Compound & Case & Functional & Remark & Arrhenius activation energy for reaction from the adsorbed state (250 °C) [eV] & log10(k/s⁻¹) from the adsorbed state at 250 °C \\
\hline
bare TiN(100) & reaction Ru(EtCp)2 → C14H17Ru* + H* (by C-H scission, on the surface's metal atoms; Ru(EtCp)2 = bis(ethylcyclopentadienyl)ruthenium) at a full inhibitor layer of octylphosphonic acid (bound by OctPO3H2 → PC8H18O3* + ½ H2; 5.0 per nm²), 1.78 nm² cell, gas at 10 Pa & transition-state theory on rev-vdW-DF2//r2SCAN+rVV10 & not checked against measurements; from a constrained structure, not a true saddle; its electronic state is in doubt; with estimated vibrations & 3.45 & -19.7 \\